GaS/MoSeTe van der Waals heterostructure / r²SCAN+rVV10 with HSE06 band edges (remark: this method failed a lab check: barrier for holes) / ΔEv (MoSeTe relative to GaS) 1.82 eV
PtSeS/MoSe2 van der Waals heterostructure / r²SCAN+rVV10 with HSE06 band edges (remark: this method failed a lab check: barrier for holes) / ΔEv (MoSe2 relative to PtSeS) 0.983 eV
SnSe2/phosphorene van der Waals heterostructure / r²SCAN+rVV10 with HSE06 band edges (remark: unreliable, as it has next to no gap; this method failed a lab check: barrier for holes) / ΔEv (phosphorene relative to SnSe2) 0.977 eV
PtSTe/HfS2 van der Waals heterostructure / r²SCAN+rVV10 with HSE06 band edges (remark: unreliable, as it has next to no gap; this method failed a lab check: barrier for holes) / ΔEv (HfS2 relative to PtSTe) -1.74 eV
SnSe2 on Mo0.5W0.5Te2 / r²SCAN+rVV10 with HSE06 band edges (remark: unreliable, as it has next to no gap; this method failed a lab check: barrier for holes) / ΔEv (Mo0.5W0.5Te2 relative to SnSe2) 1.25 eV
MoSTe on MoSe2 / r²SCAN+rVV10 with HSE06 band edges (remark: this method failed a lab check: barrier for holes) / ΔEv (MoSe2 relative to MoSTe) -0.788 eV
Mo0.75W0.25Te2/PtSTe van der Waals heterostructure / r²SCAN+rVV10 with HSE06 band edges (remark: this method failed a lab check: barrier for holes) / ΔEv (PtSTe relative to Mo0.75W0.25Te2) 0.0793 eV
PtSSe/ZrS2 van der Waals heterostructure / r²SCAN+rVV10 with HSE06 band edges (remark: this method failed a lab check: barrier for holes) / ΔEv (ZrS2 relative to PtSSe) -0.903 eV
WSTe/PtSTe van der Waals heterostructure / r²SCAN+rVV10 with HSE06 band edges (remark: this method failed a lab check: barrier for holes) / ΔEv (PtSTe relative to WSTe) -0.264 eV
GaS/GeH van der Waals heterostructure / r²SCAN+rVV10 with HSE06 band edges (remark: this method failed a lab check: barrier for holes) / ΔEv (GeH relative to GaS) 1.70 eV
WSeTe/PtSe2 van der Waals heterostructure / r²SCAN+rVV10 with HSE06 band edges (remark: this method failed a lab check: barrier for holes) / ΔEv (PtSe2 relative to WSeTe) -1.03 eV
ScOBr on Sb2Te3 / r²SCAN+rVV10 with HSE06 band edges (remark: this method failed a lab check: barrier for holes) / ΔEv (Sb2Te3 relative to ScOBr) 2.96 eV
PbO/Sb2Te3 van der Waals heterostructure / r²SCAN+rVV10 with HSE06 band edges (remark: this method failed a lab check: barrier for holes) / ΔEv (Sb2Te3 relative to PbO) 0.399 eV
SnSb2Te4/PtTe2 van der Waals heterostructure / r²SCAN+rVV10 with HSE06 band edges (remark: this method failed a lab check: barrier for holes) / ΔEv (PtTe2 relative to SnSb2Te4) 0.404 eV
PtSeTe/PtSe2 van der Waals heterostructure / r²SCAN+rVV10 with HSE06 band edges (remark: this method failed a lab check: barrier for holes) / ΔEv (PtSe2 relative to PtSeTe) -0.853 eV
MoSSe/ZrSe2 van der Waals heterostructure / r²SCAN+rVV10 with HSE06 band edges (remark: this method failed a lab check: barrier for holes) / ΔEv (ZrSe2 relative to MoSSe) -0.355 eV
MoSe2/HfNBr van der Waals heterostructure / r²SCAN+rVV10 with HSE06 band edges (remark: this method failed a lab check: barrier for holes) / ΔEv (HfNBr relative to MoSe2) -1.38 eV
MoSi2N4 on Mo0.75W0.25S2 / r²SCAN+rVV10 with HSE06 band edges (remark: this method failed a lab check: barrier for holes) / ΔEv (Mo0.75W0.25S2 relative to MoSi2N4) -0.183 eV
PdSe2/SnS van der Waals heterostructure / r²SCAN+rVV10 with HSE06 band edges (remark: this method failed a lab check: barrier for holes) / ΔEv (SnS relative to PdSe2) 0.686 eV
BiI3/GaGeTe van der Waals heterostructure / r²SCAN+rVV10 with HSE06 band edges (remark: this method failed a lab check: barrier for holes) / ΔEv (GaGeTe relative to BiI3) 1.49 eV
WSeTe on BiI3 / r²SCAN+rVV10 with HSE06 band edges (remark: unreliable, as it has next to no gap; this method failed a lab check: barrier for holes) / ΔEv (BiI3 relative to WSeTe) -2.13 eV
PbI2/MoSeTe van der Waals heterostructure / r²SCAN+rVV10 with HSE06 band edges (remark: this method failed a lab check: barrier for holes) / ΔEv (MoSeTe relative to PbI2) 1.80 eV
WSi2N4 on BiITe / r²SCAN+rVV10 with HSE06 band edges (remark: this method failed a lab check: barrier for holes) / ΔEv (BiITe relative to WSi2N4) -0.0639 eV
SbI3/In2Se3-oct van der Waals heterostructure / r²SCAN+rVV10 with HSE06 band edges (remark: this method failed a lab check: barrier for holes) / ΔEv (In2Se3-oct relative to SbI3) -0.387 eV